DFT results

crystal	space group	system	theory	r_min(Mo–Sb), charge state q = +1 [Å]	off-center displacement of Mo (charge state +1) [Å]
GaAlSb2	P-4m2	Mo on Ga's site, an ordered alloy	r²SCAN+rVV10	2.68	0.07